Crystal	Symmetry	System	lab value	Functional	Remark	Result
AlB₂N₃(0 1 0)	#8	film thickness 4.0 Å	-	PBE	-	surface formation energy 2.10 J m⁻²
gamma-indium monoselenide	#160	isolated sheet, 1-layer	-	r2SCAN+D3(BJ)	doubtful: it includes the strain energy of another functional's geometry	enthalpy of formation -0.61 eV/atom
NiPtSi₄Ti₂	#6	-	-	RPBE	-	enthalpy of formation -0.47 eV/atom
Li₂MnO₂(0001)	#164	film thickness 10.5 Å	-	PBEsol+U	-	conduction band minimum below the vacuum level 0.57 eV
beta-tin-type InSb	I-4m2	(100) surface, 8.7 Å film	InSb (F-43m): work function = 4.77 eV (300 K, photoelectric emission)	PW91	-	work function Φ 4.34 eV
HfWCN	P3m1	-	-	WC	-	density of states N(E) averaged over approximately EF ± 0.4 eV 0.375 states/eV per atom
Ag₂AlF₅	#123	-	-	PBE	doubtful	mh* (harmonic average over directions) 2.442 m₀
HfO₄Sn	#141	-	-	r2SCAN	-	enthalpy of formation -2.56 eV/atom